hybrid DFT (HSE06) run on O vacancy with 2 added F atoms near the amorphous HfO2/amorphous In3GaZn2O8 interface, 0.0 Å into the amorphous HfO2 from interface 2 (remark: one site in one model) finished: net spin polarization N↑ − N↓ in charge state 0 = 0.00 μ_B
RPBE//rev-vdW-DF2 run on elementary step CH2C* + * → CHC* + H* on Ru(10-11) finished: reaction barrier measured from the adsorbed reactant = 0.46 eV
rev-vdW-DF2 run on Sn 5-mer on clean Si(100) reconstructed p(2×2) with buckled dimers, lowest form found, unreacted with the surface (remark: the same calculation in r2SCAN+rVV10 missed its lab check; the flat form isn't level) finished: splitting energy into 3-atom + 2-atom adsorbed clusters = 0.63 eV
r²SCAN+rVV10 run on pristine Co(0001), surface Co atom (bonded to 9 Co, and to Cl of the adsorbate; 0.1 Å above the adsorbate-free surface's top heavy atom; one of 6 alike) beside reacted Cl2 (split into 2 × Cl (on Co)), coverage 1.19 per nm² (remark: other products may be lower) finished: minimum Co–Co bond length = 2.43 angstrom, length of the longest cobalt–cobalt bond = 2.50 angstrom, Co–Cl bond length to the adsorbate = 2.33 angstrom
LAK on r²SCAN geometries run on amorphous indium gallium zinc oxide with an atomic ratio of In:Ga:Zn = 3:1:1, In atom (neighbours O at 2.11, 2.12, 2.15 and 2.16 Å; nearest metal Zn at 3.28 Å; 2.1 Å from the defect) with the most spin in its sphere at an O vacancy holding one H (charge 0; as H on metal; the missing O was bonded to 3 In; nearest metals In at 2.0 Å, In at 2.1 Å, In at 2.1 Å, Ga at 3.5 Å and In at 3.8 Å) (remark: a learned potential made the glass; it may ionize in a larger cell; this form is never the stable one in HSE06) finished: integrated s spin density within the atom's PAW sphere = 0.155 electrons, l = 1 projected spin population in the atom's PAW augmentation sphere = 0.080 electrons, d contribution to the atomic spin moment inside the PAW sphere = 0.005 electrons
PBEsol (partly with r²SCAN force constants) + T-matrix and Boltzmann transport run on monoclinic HfO2, vanadium dopant on a Hf site, charge +1, no free-carrier scattering, 1e20 defects/cm³ (remark: the same calculation in r2SCAN missed its lab check on dopants that give free carriers; the host's anharmonic force constants fit less well than usual) finished: mode-averaged phonon scattering rate at 1.5 THz due solely to defect-induced mass disorder = 0.56 ns⁻¹, mode-averaged phonon scattering rate at 2 THz due solely to defect-induced mass disorder = 1.8 ns⁻¹, mode-averaged phonon scattering rate at 3 THz due solely to defect-induced mass disorder = 10 ns⁻¹, mode-averaged phonon scattering rate at 4 THz due solely to defect-induced mass disorder = 35 ns⁻¹, mode-averaged phonon scattering rate at 6 THz due solely to defect-induced mass disorder = 49 ns⁻¹, mode-averaged phonon scattering rate at 8 THz due solely to defect-induced mass disorder = 32 ns⁻¹
DFT (r2SCAN) run on single F-for-O substitution in an amorphous oxide with cation composition In:Ga:Zn = 1:2:1, at an O site originally bonded to Zn at 1.93 Å, Zn at 1.94 Å, Zn at 2.01 Å, Ga at 2.02 Å, Fermi level at the conduction band minimum, against ½F2 and ½O2 (remark: a learned potential made the glass; not checked against measurements; one site in one model) finished: charged-state formation energy (q = +1) = -1.37 eV
optB88-vdW//rev-vdW-DF2 run on reaction Ir(cyclo[CCHCHCHCH])(CO)2* → Ir(CO)2* + cyclo[CCHCHCHCH]* on Si-terminated IrSi(011) (axes b < a < c) (remark: this method puts whole depositions too far uphill) finished: ΔEr (each adsorbed species calculated separately) = -0.27 eV
ωB97M-V without VV10//ωB97X-D3(BJ) run on gaseous Se(OH)(OMe), name: hydroxo(methoxo)selenium (remark: not checked against measurements) finished: mean static electronic polarizability volume α′ = 7.60 Å^3
r²SCAN on r²SCAN+rVV10 geometries run on β-Si3N4(0001) (6.0 NH2/nm², 6.0 NH/nm²), Hf atom (bonded to 4 Cl, and to N of the surface) of intact adsorbed HfCl4, coverage 0.67 per nm² (remark: less sure, as electrons probably drifted into a level that the hole pulls down) finished: final-state Bader charge of Hf, including the core-hole charge = 2.36 e, gain in QTAIM electron population of the adsorbate due to the core hole (exaggerates the charge transfer) = 0.27
DFT (r2SCAN) run on regular O atom near the a-Al2O3/a-InGa3Zn2O8 interface, 0.4 Å into the amorphous Al2O3 from interface 2, total charge +1, reaction: O-H → H on another O, sought towards the channel's middle (remark: one path at one site in one model; the start is hardly a minimum; only H's modes are counted, with one too many at the saddle; not checked against measurements) finished: zero-point energy of the transition state minus that of the reactant state, with hydrogen = -0.051 eV, zero-point correction to the forward migration or reaction barrier for ²H = -0.036 eV, zero-point shift of the backward barrier, protium = -0.094 eV, ΔE_ZPE,rev (D) = -0.066 eV, zero-point energy of the products minus that of the reactants, with hydrogen = 0.042 eV, zero-point energy contribution to ΔE of reaction, with deuterium = 0.030 eV
r²SCAN+rVV10 run on TiO2 in the rutile structure, (111) film strained 50% of the way to the lattice of IrO2, space group C2/m, the ideal rutile cell's axes a ≤ b (remark: not checked against measurements; its symmetry isn't settled) finished: a-axis lattice constant = 4.565 angstrom, unit cell parameter b = 4.565 angstrom, lattice constant c = 2.968 angstrom, V_cell/Z = 30.92 Å^3, maximum angular distortion of the unit cell from 90° = 0.9 deg